First-principles data

We ran r²SCAN on the O(C)–O(C) pair in 4H-SiC (in its lowest form at each charge) (remark: not checked against measurements) and found that its relaxation volume ΔV_rel of the 0 charge state is 3.3 Å3, its slope of the defect formation energy versus biaxial strain in the (001) plane (tensile positive) for charge state 0 is -83 meV/%, its minimum ∂E_form/∂ε over orientations, uniaxial tension along [100] with lateral relaxation, charge state 0 is -156 meV/% and its rate of change of the formation energy with uniaxial-stress tensile strain along [100], q = 0, highest value over orientations is 68 meV/%. We ran HSE06 on the Ti(Hf)–O(i) pair in orthorhombic HfO2 in Pca21 (in its lowest form at each charge) (remark: not checked against measurements) and found that its relaxation volume at charge +2, Fermi level at the top of the valence band is 3.0 Å3, its trace of the relaxation volume tensor for q = +2, E_F at the CBM is 5.8 Å3, its dE_f/dε_∥ ((001) biaxial strain, tension positive, charge state +2, E_F = E_VBM) is -61 meV/% and its dE^f/dε under [100] uniaxial tension, charge state +2, E_F = E_V is -65 meV/%.